Computed values

Q: What does AM05 give for Mg10GeBi in C2, No. 5 (biaxial ε_∥ = +1.6%, (001) plane)?
A: The density of states within about 0.4 eV of the Fermi energy is 0.436 states/eV per atom and the mean in-plane stress σ_∥ (positive = tensile) is 0.921 GPa.

Q: What does DFT (PBEsol) give for Hf3W3Al2C4 in P3m1, No. 156?
A: The density of states within about 0.4 eV of the Fermi energy is 0.404 states/eV per atom.

Q: What does WC give for W6CdSiSe6 in P-6, No. 174?
A: The density of states within about 0.4 eV of the Fermi energy is 0.312 states/eV per atom.

Q: What does r2SCAN meta-GGA give for Cd3SnTe4 in Imma, No. 74?
A: The density of states within about 0.4 eV of the Fermi energy is 0.187 states/eV per atom.

Q: What does DFT (PBEsol) give for RuCoNi2Si8 in P4mm, No. 99 (biaxial ε_∥ = -1.5%, (100) plane)?
A: The density of states within about 0.4 eV of the Fermi energy is 0.282 states/eV per atom, the E(ε) − E(0) is 5.931 meV per atom and the mean in-plane stress σ_∥ (positive = tensile) is -4.688 GPa.

Task: estimate the DFT (PBE) result for Ta3AlC2 in P63/mmc (+2% uniaxial strain along [1-100]).
Answer: density of states within about 0.4 eV of the Fermi energy 0.231 states/eV per atom, E(ε) − E(0) 6.342 meV per atom and applied uniaxial stress (σ > 0 for tension) 7.194 GPa

Task: estimate the DFT (PBE) result for W6AlSiC4 in P-6m2, No. 187.
Answer: density of states within about 0.4 eV of the Fermi energy 0.622 states/eV per atom

Task: estimate the r2SCAN+D3(BJ)-ATM result for Th5Sb3 in P63/mcm, No. 193 (at a pressure of 2 GPa).
Answer: density of states within about 0.4 eV of the Fermi energy 1.012 states/eV per atom

Q: What does DFT (PBE) give for Ba3CrN3 in P63/m (at 5 GPa)?
A: The density of states within about 0.4 eV of the Fermi energy is 0.285 states/eV per atom.

Q: What does DFT-LDA give for CrMo3N2 in C2/m (on the lattice of WMo3N2) (remark: doubtful)?
A: The density of states within about 0.4 eV of the Fermi energy is 0.749 states/eV per atom.

Task: estimate the rev-vdW-DF2 result for HfWN2 in P-3m1.
Answer: density of states within about 0.4 eV of the Fermi energy 0.270 states/eV per atom and configurational energy (C2/m ordering taken as zero) 47.54 meV per atom

Task: estimate the DFT (PBE) result for HfZrNbN3 in P-3m1, No. 164.
Answer: density of states within about 0.4 eV of the Fermi energy 0.394 states/eV per atom

Task: estimate the DFT-LDA result for W2GeSi3 in Pm.
Answer: density of states within about 0.4 eV of the Fermi energy 0.161 states/eV per atom

Q: What does r2SCAN meta-GGA give for Ta2Nb2VMoN6 in P-6, No. 174 (under uniaxial strain of +3% in the [0001] direction, other dimensions fixed)?
A: The density of states within about 0.4 eV of the Fermi energy is 0.356 states/eV per atom, the E(ε) − E(0) is 17.64 meV per atom and the applied uniaxial stress (σ > 0 for tension) is 16.68 GPa.

Q: What does DFT (PBE) give for Ti3TaSi8 in Cm, No. 8?
A: The density of states within about 0.4 eV of the Fermi energy is 0.334 states/eV per atom.

Q: What does DFT-LDA give for MoReS4 in P-3m1, No. 164 (at a pressure of 1 GPa)?
A: The density of states within about 0.4 eV of the Fermi energy is 0.428 states/eV per atom.